First-principles data

We ran HSE06 ΔSCF on r²SCAN+rVV10 geometries on a surface Hf atom (bonded to 5 O and N, and to P of the adsorbate; 1.3 Å below the adsorbate-free surface's top heavy atom) beside intact adsorbed PH3 on amino-functionalized (001) facet of monoclinic-phase HfO2, carrying 3.8 NH2 bridges and 3.8 OH bridges per nm² (coverage 0.95 per nm²) (remark: its lab check passed, but had no case like this; the surface is metastable, as it has a lower form; its calibration, in a metal, may not carry over; less sure for a transition metal in a compound) and found that its Hf 4f7/2 core-level binding energy (CLBE, from the surface's pre-adsorption vacuum level, aligned to one measured peak) is 20.54 eV.